According to r²SCAN, an O atom (bonded to 1 In, 1 Ga and 2 Zn; 3.23 Å from the defect) at an O vacancy holding one H (charge +1; as H on metal; the missing O was bonded to 1 Ga and 3 Zn; nearest metals Ga at 1.7 Å, Zn at 2.1 Å, Zn at 2.4 Å, Zn at 2.8 Å and Zn at 3.3 Å) in amorphous phase of In-Ga-Zn-O with 1:3:6 cation stoichiometry (remark: such values missed their lab check; a learned potential made the glass) has a ¹⁷O C_Q of -3.00 MHz and a quadrupolar asymmetry of 0.37. According to transition-state theory on optB88-vdW//r²SCAN+rVV10, the reaction Ru(EtCp)2 → C14H17Ru* + H* (by C-H scission, with the H going to the surface's N; Ru(EtCp)2 = bis(ethylcyclopentadienyl)ruthenium) on clean TiN(100) (1.16 nm² slab cell, gas phase at 10 Pa) (remark: r2SCAN+rVV10 missed its lab check on sticking probabilities; crowded by its periodic images; its electronic state is in doubt; the product can fall back, so it assumes a further step that takes 1 s; with estimated vibrations) has a log10(net TOF / s⁻¹) at 150 °C, without competing reactions of -10.4, a log10(net TOF / s⁻¹) at 250 °C, without competing reactions of -11.1, a log10(net TOF / s⁻¹) at 350 °C, without competing reactions of -11.6 and a log10(net TOF / s⁻¹) at 450 °C, without competing reactions of -12.0. According to r²SCAN+rVV10, one Bi atom on free-standing monolayer 1H-WSe2 with a vacancy of one W and three of its Se neighbours (cut from the upper face) (at the transition state for passing through) has a z coordinate relative to the sheet's mid-plane of -1.19 Å, a Bi Bader charge of 0.44 e, a Hirshfeld atomic spin moment, Bi of 0.07 μB, a total magnetization of 1 μB, a nearest-neighbour Bi–W distance of 2.73 Å and a nearest-neighbour Bi–Se distance of 2.77 Å. At the HSE06-D3//r²SCAN+rVV10 level, ZnEt2 adsorbed on hydroxylated anatase TiO2(001), with 4.7 terminal OH per nm² (coverage 0.78 per nm², intact) (remark: not checked against measurements; the real surface's reconstruction is left out) shows an adsorption energy, negative when adsorption is favourable of -0.77 eV. According to HSE06, the point defect W_i in AlSb (F-43m, cubic) (remark: a lower state may be missing; this method missed its lab check) has a lower end of the stable charge-state range of 0.00 e. At the rev-vdW-DF2 level, the reaction RuF5* + Si* → RuF4* + SiF* on the Ru(0001) surface shows a length of the breaking Ru-F bond in the transition state of 2.06 Å, a F-Si separation at the saddle point for the nascent bond of 2.18 Å, an imaginary frequency of the transition state (magnitude, rigid slab) of 201 cm⁻¹, a net Bader charge of the adsorbate at the transition state of -0.79 e and a zero-point energy correction to the forward activation energy of -0.03 eV. At the PBEsol level, Fe (Im-3m, cubic) ([100] tensile deformation with full transverse and shear relaxation) shows a bond length d of the most stretched Fe–Fe pair at a tensile strain of 22.5% of 3.415 Å. At the r²SCAN+rVV10 level, a Si dangling bond backed by two O and one Si near the SiO2/Si(001) interface (model 2) (0.9 Å into the amorphous SiO2 from interface 1, total charge 0, reaction: Si-H + HF → Si-F + H2) (remark: one path at one site in one model; not checked against measurements) shows a barrier height for the reverse reaction of 2.58 eV. According to binary-encounter-Bethe (BEB) theory on Hartree-Fock orbitals with an ωB97M-V threshold, gaseous ReOCl2 (name: dichlorooxorhenium) (remark: not checked against measurements; Hartree-Fock's electronic state may differ from DFT's) has a Maxwellian-averaged ionization rate coefficient at an electron temperature of 2 eV of 1.8e-16 m³/s, a Maxwellian-averaged ionization rate coefficient at an electron temperature of 3 eV of 1.7e-15 m³/s, a Maxwellian-averaged ionization rate coefficient at an electron temperature of 5 eV of 1.2e-14 m³/s and a Maxwellian-averaged ionization rate coefficient at an electron temperature of 10 eV of 7.1e-14 m³/s. According to scalar-relativistic r²SCAN, an isolated neutral Ru–Ag atom pair (zero of energy at infinitely separated atoms, lowest electronic state obtained) (remark: not checked against measurements) has a V(r = 0.8 Å) of 566.3 eV, a V(r = 0.9 Å) of 337.1 eV, a V(r = 1 Å) of 207.9 eV, a V(r = 1.1 Å) of 132.0 eV, a V(r = 1.2 Å) of 85.23 eV and a V(r = 1.3 Å) of 55.04 eV. According to PBEsol, rutile TiO2 ((110) film strained 50% of the way to the lattice of MoO2, space group Imma, the ideal rutile cell's axes a ≤ b) (remark: not checked against measurements) has a lattice parameter a of 4.671 Å, a lattice parameter b of 4.671 Å, a lattice constant c of 2.856 Å, a V_cell/Z of 31.15 Å³ and a greatest deviation of any interaxial angle from 90° of 1.2 degrees. According to LDA, polar Pca2₁ HfO2 with cation-site fractions of 6.25% Al and 6.25% Ta ((001) film with ε_xx = ε_yy = -2% in the film plane, one quasirandom Hf28Al2Ta2O64 supercell, monodomain, index 1 for the long axis, index 3 for the polarization direction relative to fluorite) (remark: not checked against measurements) has a C44 of 95 GPa, a C55 of 100 GPa and a C66 of 125 GPa.